Computed values

PET-OMAD-S (machine-learned potential) predicts that a (010) slab of NiCoSi2 (Pmc2_1, No. 26) (11.6 Å film) has a surface energy σ of 3.29 J/m².
MACE-MPA-0 (machine-learned potential) gives AlGa2PAs2 (C2, No. 5) a heat of formation of -0.43 eV/atom.